Simulation summary

| formula | symmetry | case | theory | quadrupole coupling eQV_zz at the Sb site [mm/s] | V_zz(Sb) [×10²¹ V/m²] |
|---|---|---|---|---|---|
| monoclinic PuSbO₅ | C2/c, #15 | recoil-free γ-ray resonance absorption by antimony-121 | r²SCAN | 7.51 | -17.1 |